compound; symmetry; theory; remark; highest Γ-point phonon frequency [cm-1]
Ta4NbC5; C2/m; DFT (PBE); without LO-TO splitting; 645
In2PSb; P3m1; MACE-MPA-0 (machine-learned potential); without LO-TO splitting; 283
Fe2SbAsS2; P-1; DFT (PBEsol); without LO-TO splitting; 456
YScInN3; I4mm; DFT (PBE); without LO-TO splitting; 561
ZrWN2O2; Pc; DFT (PBE); without LO-TO splitting; 820
WMoGe2Si2; P4mm; PET-OMAD-S (machine-learned potential); without LO-TO splitting; 367
TaNbP2; Pc; MACE-MPA-0 (machine-learned potential); without LO-TO splitting; 309
Na2PdAs2; Cmcm; PET-MAD-S 1.6+D3(BJ) (machine-learned potential); without LO-TO splitting; 283
TaReS4; Pm; PBE+D3(BJ); without LO-TO splitting; 421
CoNiGeSi; Pmn2_1; PET-OMat-S (machine-learned potential); without LO-TO splitting; 398
Fe2PtNi; Pmmm; PET-OMat-S (machine-learned potential); without LO-TO splitting; 242
Pt4GeSi; C2/m; PET-OMAD-S (machine-learned potential); without LO-TO splitting; 367
Co2NiCu; I4/mmm; EAM (force field); without LO-TO splitting; 310
In3Ga2As4Sb; Imm2; MACE-MPA-0 (machine-learned potential); without LO-TO splitting; 223
NbVC; P3m1; PET-OMat-S (machine-learned potential); without LO-TO splitting; 614
Sn3ZnO4; Pmm2; DFT-LDA; without LO-TO splitting; 562